Calculated properties

compound & case & functional & remark & intrinsic coercive field for forward switching, from the steepest slope of the energy path [MV/cm] & intrinsic coercive field for backward switching, from the steepest slope of the energy path [MV/cm] \\
\hline
polar orthorhombic (Pca21) ZrO2 with Ce on 12.5% of the cation sites & stress-free boundary conditions, one quasirandom Zr28Ce4O64 simulation cell, whole-cell polarization switching that swaps polar and spacer layers & r2SCAN+rVV10 & this method missed its lab check; real films switch at far lower fields & 7.0 & 6.1 \\
wurtzite GaN with La on 16.7% of the cation sites & (0001) film at -1% biaxial strain, one quasi-random Ga40La8N48 cell, uniform polarization reversal through the layered hexagonal structure & PBEsol & the same calculation in r2SCAN+rVV10 missed its lab check; real films switch at far lower fields & 43.7 & 43.0 \\
wurtzite AlN with 33.3% Lu on the cation sublattice & film orientation (0001), biaxial strain +3%, one Al32Lu16N48 SQS, switching path: uniform, via layered hexagonal & PBEsol & the same calculation in r2SCAN+rVV10 missed its lab check; real films switch at far lower fields & 13.9 & 13.9 \\